{"formula": "HgZnCl4", "sg": "#112", "xc": "r2SCAN", "high-frequency dielectric constant ε∞ (r2SCAN)": 3.30}
{"formula": "LuO(OH)", "sg": "P21/m", "xc": "r2SCAN", "high-frequency dielectric constant ε∞ (r2SCAN)": 3.58}